DFT results

bare CoSi2(111), ending in a Si-Co-Si trilayer, reaction HfCl4 → HfCl3* + Cl* at a full inhibitor layer of butanethiol (bound by BuSH → C4H9S* + H*; 3.6 per nm²), 1.10 nm² cell by r2SCAN+rVV10 (remark: an unconfirmed saddle) → Hf–Cl distance of the forming or breaking bond in the activated complex 3.02 Å, Hf–Si distance of the forming or breaking bond in the activated complex 2.76 Å, Cl–Si distance of the forming or breaking bond in the activated complex 2.33 Å